Simulation summary

Calculations on ScRbF4 (No. 127) with DD-r²SCANH with spin-orbit coupling yield a calculated band gap of 12.21 eV.
With DFT-HSE06, we obtain for Lu5K3O9 (No. 162) a calculated band gap of 5.49 eV.
Calculations on BeK2Cs2P2 (No. 166) with r²SCAN+rVV10 yield a net magnetic moment of 0.00 μB/atom.
Calculations on SnCo4MnHf2 (No. 227) with DFT-r2SCAN yield a net magnetic moment of 0.88 μB/atom.
With DFT-r2SCAN, we obtain for AlGaGd (No. 62) a net magnetic moment of 2.58 μB/atom.
With DFT-HSE06, we obtain for KAs(N3) (P-42m) a calculated least direct gap of 4.02 eV.
With DFT-PBE, we obtain for SnPd4 (No. 87) a net magnetic moment of 0.00 μB/atom.
Calculations on KCrF3 (C2/m) with DFT-r2SCAN yield a density of 3.40 g/cm³ and a cohesive energy of 4.27 eV/atom.
Calculations on CrF3 (No. 167) with r²SCAN+rVV10 yield a calculated least direct gap of 3.05 eV.
Calculations on Tc3S2Br5 (No. 146) with r²SCAN+rVV10 yield a density of 4.40 g/cm³, an energy above competing phases of 32 meV/atom and a cohesive energy of 3.95 eV/atom.
With DFT-r2SCAN, we obtain for NbN2 (No. 140) a bulk modulus of 339 GPa.
Calculations on WTa2CTe2 (No. 156) with r²SCAN+rVV10 yield a formation energy of -0.21 eV/atom.
With DFT-r2SCAN, we obtain for Li5NBr2 (No. 71) a density of 2.52 g/cm³, an energy above competing phases of -13 meV/atom and a cohesive energy of 3.04 eV/atom.
With DFT-r2SCAN, we obtain for CuNiMn2 (No. 225) a shear modulus of 53 GPa and a Young's modulus of 140 GPa.
Calculations on spinel Mn2MgO4 (No. 141) with PBE+U yield a formation energy of -2.26 eV/atom.
Calculations on MnCuKF6 (No. 10) with a test of r²SCAN's magnetic order (no splitting calculated) yield a mean altermagnetic splitting in HSE06 of 0.000 eV.
Calculations on MoCuTe2Cl (No. 164) with DD-r²SCANH with spin-orbit coupling yield an excess of the least direct gap over the band gap by DD-r2SCANH of 0.04 eV.
With DFT-r2SCAN, we obtain for Rb4MnSe3 (P63/mmc) a largest atomic moment of 4.16 μB, a magnetisation of 0.00 T and a lead of parallel spins over the best other order of -1 meV per magnetic atom.
Calculations on TlKS2 (No. 140) with DD-r²SCANH with spin-orbit coupling yield a calculated band gap of 2.99 eV.
Calculations on Ni5SrAs3 (No. 63) with DFT-PBE yield a density of 7.28 g/cm³, an energy above competing phases of -56 meV/atom, a cohesive energy of 4.33 eV/atom and a states at Fermi level of 0.56 per eV per atom.
With r²SCAN+rVV10, we obtain for Cd4Ag2PdRh (No. 99) a bulk modulus of 113 GPa.
With DFT-HSE06, we obtain for La3K3Te2S4 (No. 164) a calculated band gap of 1.78 eV.
With DFT-PBE, we obtain for fluorite-type Ga2Au a formation energy of -0.24 eV/atom.
Calculations on Fe3TiP (No. 129) with r²SCAN+rVV10 (remark: the magnetic order is undecided) yield a largest atomic moment of 2.88 μB, a magnetisation of 1.42 T, a size of the spin polarisation at Fermi level of 16 % and a lead of parallel spins over the best other order of 3 meV per magnetic atom.
With rev-vdW-DF2, we obtain for Ta3K2I9 (No. 12) (remark: the crystal is unstable) an energy to give off solid I of 0.60 eV per I atom.
Calculations on W9H11 (No. 166) with DFT-r2SCAN yield a formation energy of 0.21 eV/atom.
Calculations on TaUN2 (No. 194) with DFT-r2SCAN yield a volume of 12.4 Å³/atom.
Calculations on CrAl3O6 (No. 146) (double counting: following, kelvin: 1200) with PBEsol+DMFT at 1200 K, paramagnetic yield a paramagnet's gap by DMFT of 3.9 eV, a paramagnet's largest lasting local moment along one axis by DMFT of 2.9 μB and a largest instantaneous local moment along one axis by DMFT of 3.08 μB.
Calculations on α-PtZr with DFT (LDA) yield a net magnetic moment of 0.00 μB/atom.
With r²SCAN+rVV10, we obtain for perovskite CrInO3 a volume of 10.4 Å³/atom.
With DFT-r2SCAN, we obtain for Mn2N (No. 123) a density of 6.07 g/cm³, an energy above competing phases of 8 meV/atom, a cohesive energy of 4.23 eV/atom and a states at Fermi level of 0.41 per eV per atom. Experiment gives Mn2N (phase not stated) a density of 6.51 g/cm³ (X-ray).
With DFT-r2SCAN, we obtain for VDyLi2O4 (No. 65) a density of 6.06 g/cm³.